vdW-DF2 predicts that tetragonal NbAu3Te4 (space group P-42m, no. 111) (remark: doubtful: it includes the strain energy of another functional's geometry) has a ΔE relative to the P-43m configuration of 71.33 meV per atom.